Computed values

Calculations on a (010)-oriented surface of orthorhombic NbTiO4 (Cmmm) (10.1-Å-thick slab) with MACE-MPA-0 (machine-learned potential) yield a surface energy per unit area of 0.54 J m⁻².